Simulation summary

Formula & Method & d(C_ads–Mo_surf), shortest [Å] & d(O_ads–Mo_surf), shortest [Å] & Largest C-C bond length inside the adsorbate [Å] & d(C–H) in the adsorbate [Å] & d(C–O) in the adsorbate [Å] \\
\hline
CHC(C)O(ads) on Mo(111) & rev-vdW-DF2 & 2.10 & 2.17 & 1.47 & 1.10 & 1.39 \\